Computed values

NiRh3Ta2 (C2, no. 5)
functional: RPA@r2SCAN
remark: doubtful: it includes the strain energy of another functional's geometry
E_form: -0.40 eV/atom

CInNbV (P-3m1, no. 164)
functional: OFR2
remark: doubtful: it includes the strain energy of another functional's geometry
E_form: -0.48 eV/atom

ordered Sr0.5Ca0.5Si0.25Ge0.75N (Pm, no. 6)
functional: LDA
remark: doubtful: it includes the strain energy of another functional's geometry
E_form: -0.90 eV/atom

BaBiPt (P63/mmc, no. 194)
functional: r²SCAN
E_form: -0.87 eV/atom

GePd4 (Cmmm, no. 65)
functional: r²SCAN
E_form: -0.34 eV/atom

Cr5Ir (P4/mmm, no. 123)
functional: SOGGA
remark: doubtful: it includes the strain energy of another functional's geometry
E_form: 0.02 eV/atom

ordered Li0.5Na0.5PbBr0.5Cl2.5 (P1, no. 1)
functional: r²SCAN
E_form: -1.61 eV/atom

Nb2Ti3 (I4/mmm, no. 139)
functional: PET-MAD-S 1.6 (machine-learned potential)
E_form: 0.10 eV/atom